Computed values

Within PBE0@PBE, tetragonal hafnia (uniaxial strain ∥ [001]: -2%) is found to have a theoretical band gap of 7.07 eV. In the lab, unstrained HfO2 (phase not stated) shows a band gap of 5.5 eV.